## LiEu(SO4)2 (P-4n2, No. 118)
DFT-HSE06 results
ε_∞: 2.45
n: 1.57
birefringence: 0.036
optical reflectivity at photon energies below E_g: 0.049
electronic part of the polarisability (α_el): 13.8 Å³ per formula unit

## BaMgP2O7 (P21/c)
DFT-HSE06 results
ε_∞: 2.55
n: 1.60
birefringence: 0.019
optical reflectivity at photon energies below E_g: 0.053
electronic part of the polarisability (α_el): 12.2 Å³ per formula unit